Calculated properties

Calculations on vanadium replacing Zn in ordered Hg0.75Zn0.25Te in R3m (1 in every 4 substituted) with r2SCAN+rVV10 yield a calculated gap between filled and empty levels of 0.000 eV.